Simulation summary

We ran optB88-vdW on TiNb₂Sb in P4₂/mmc, No. 131 (remark: doubtful: it includes the strain energy of another functional's geometry) and found that its energy of formation is -0.25 eV per atom. When AgBSe2 in I-42d is calculated with r²SCAN, the energy of formation is -0.13 eV per atom. When AuIn2Pd2Sb in R-3m is calculated with LDA, the energy of formation is -0.36 eV per atom. When LaSc₂AlN₄ in R3m, No. 160 is calculated with rev-vdW-DF2 (remark: doubtful: it includes the strain energy of another functional's geometry), the energy of formation is -1.59 eV per atom. When Nb₂RuMo in Pmmm, No. 47 is calculated with HSE06 (remark: doubtful: it includes the strain energy of another functional's geometry), the energy of formation is -0.16 eV per atom. We ran PBEsol on LiRbTe in F4̄3m, No. 216 and found that its energy of formation is -0.78 eV per atom. We ran PET-OMAD-S (machine-learned potential) on HfRhPt in Imm2 and found that its energy of formation is -0.79 eV per atom. When K₂CsNbO₄ in I4̄, No. 82 is calculated with PBEsol, the energy of formation is -2.18 eV per atom. We ran PBEsol+D3(BJ) on NaGaSTe in Cc and found that its energy of formation is -0.77 eV per atom. We ran HSE06 on IrRh₃P₄S₄ in R3, No. 146 and found that its energy of formation is -0.96 eV per atom. We ran TM on IrRh₂Pt in I4̄m2, No. 119 and found that its energy of formation is 0.00 eV per atom. When In₂B₄As₃Sb₃ in P3m1, No. 156 is calculated with r²SCAN, the energy of formation is 0.20 eV per atom. When Rb2ZnCl2Br2 in I4/mmm is calculated with SCAN+rVV10, the energy of formation is -1.82 eV per atom. We ran vdW-DF on Mg2Zn2Se3Te in C2 and found that its energy of formation is -0.98 eV per atom. When ScTiCo₄ in F4̄3m, No. 216 is calculated with AM05 (remark: doubtful: it includes the strain energy of another functional's geometry), the energy of formation is -0.30 eV per atom. We ran r2SCAN+SOC on VRh in Cmcm, No. 63 and found that its energy of formation is -0.44 eV per atom. We ran PBEsol on Mg₃RuNi₂In₃ in P6̄2m, No. 189 and found that its energy of formation is -0.03 eV per atom. When IrAl₂ in Immm, No. 71 is calculated with r2SCAN+SOC, the energy of formation is -0.81 eV per atom. When Mo₃Bi in Pm3̄n, No. 223 is calculated with SCAN+rVV10, the energy of formation is 0.52 eV per atom. We ran SevenNet-0 (machine-learned potential) on YAuP in P6̄m2, No. 187 and found that its energy of formation is -0.99 eV per atom. When AuNiS₂ in R3̄m, No. 166 is calculated with r²SCAN, the energy of formation is -0.32 eV per atom. We ran r2SCAN+D3(BJ) on Ca₂AlTaO₆ in Fm3̄m, No. 225 and found that its energy of formation is -3.36 eV per atom. We ran AM05 on Ta2Nb2AsBi3 in Pmm2 (remark: doubtful: it includes the strain energy of another functional's geometry) and found that its energy of formation is 0.18 eV per atom. When InGaAl2Sb3As in Cm is calculated with LDA (remark: doubtful: it includes the strain energy of another functional's geometry), the energy of formation is -0.18 eV per atom.